DFT results

Calculations on a surface Ru atom (bonded to 9 Ru, and to C of the adsorbate; 0.1 Å above the adsorbate-free surface's top heavy atom; one of 2 alike) beside the adsorbed product of the step ZnEt* → Zn* + Et* (earlier: ZnEt2 dissociates at its bond to Et) on adsorbate-free Ru(0001) (coverage 0.99 per nm²) with r2SCAN on r2SCAN+rVV10 geometries (remark: the product may have lower forms) yield a ground-state partial charge on Ru from Bader analysis of 0.10 e and a Bader charge of Ru with the core hole (hole charge included) of -0.20 e.